Simulation summary

ZrO₂(001) [P4₂/nmc] covered by Ni(100) [Fm3̄m]
functional: r2SCAN+rVV10
shortest distance across: 1.98 Å
interface dipole: 0.499 eV

ZnS(101̄0) [P6₃mc] [4H polytype]/Ag₂ZnSiS₄(010) [Pc]
functional: r2SCAN+rVV10 with HSE06 band edges
valence offset (film less substrate): -0.103 eV
conduction offset (film less substrate): 0.359 eV

C2/m Sc2Si2O7(110) on C2/m In2Si2O7(110)
functional: r2SCAN+rVV10
work of separation: 2.43 J/m²
shortest distance across: 2.09 Å
interface dipole: 0.0221 eV

RbGeI₃(110) [Pm3̄m]/Si(100) [Fd3̄m], coincidence cell 2
functional: r2SCAN+rVV10 with HSE06 band edges
valence offset (film less substrate): 1.05 eV
conduction offset (film less substrate): 0.290 eV

AlAu/amorphous ZrO₂ gate stack
functional: r2SCAN with HSE06 band edges
remark: a learned potential made the glass; doubtful
hole barrier: 4.02 eV

Cmce CoGe2(110) on Imm2 Cu2GeTe3(010)
functional: r2SCAN+rVV10
work of separation: 1.52 J/m²
shortest distance across: 2.40 Å
contact potential: -0.106 eV

InGaP₂(100) [P4̄m2] [zincblende (110)] covered by NiSi(111) [Pnma], coincidence cell 2
functional: r2SCAN+rVV10
shortest distance across: 2.15 Å
interface dipole: -0.115 eV

AgIn(SeO4)2 (C2/m)
functional: DFT-r2SCAN
bulk modulus: 40 GPa